Simulation summary

tetragonal ordered Cd0.5Zn0.5O in I4_1/amd by r²SCAN+D4 (remark: doubtful: it includes the strain energy of another functional's geometry) => formation enthalpy -1.41 eV/atom
rhombohedral SrCa3Pt2Pd in R3m, R3m order with 25% unlike pairs by GGA-PBEsol => formation enthalpy -0.69 eV/atom
tetragonal NbTi4N5 in I4/mmm by SevenNet-0 (machine-learned potential) => formation enthalpy -1.61 eV/atom
monoclinic Ca6STeSe4 in C2/m by GGA-PBEsol => formation enthalpy -1.98 eV/atom